HSE06 + one-dimensional multiphonon theory gives the In_Hf–V_O pair in monoclinic HfO2 [P2_1/c] (O site with 3 Hf ligands, mean bond length 2.08 Å, net spin moment 1 μB when the charge is 0 and 0 μB when it is -1) (remark: one charge is never the lowest (negative U); one vibration describes it poorly; depends on where the coupling is taken; such values missed their lab check badly, and real capture can be far faster) a direct multiphonon electron capture cross-section at room temperature, charge state 0 of 4.4e-17 cm², a direct multiphonon electron capture cross-section at 150 K, charge state 0 of 1.8e-17 cm², a direct multiphonon electron capture cross-section at 450 K, charge state 0 of 1e-16 cm², an electron trapping coefficient at room temperature via direct multiphonon emission, trap charge state 0 prior to capture of 4.2e-10 cm³/s and an activation energy of the electron capture cross-section near 300 K, charge state 0 of 0.05 eV.
optB88-vdW//r2SCAN+rVV10 gives bis(ethylbenzene)molybdenum adsorbed on a full inhibitor layer of butylphosphonic acid (bound by BuPO3H2 → PC4H10O3* + ½ H2; 5.4 per nm²), less one molecule per cell, on bare W(110) surface (supercell area of 1.48 nm²) (remark: not checked against measurements; the reference layer relaxed to a lower form) an adsorption energy for molecular (undissociated) adsorption, negative if favorable of -0.84 eV.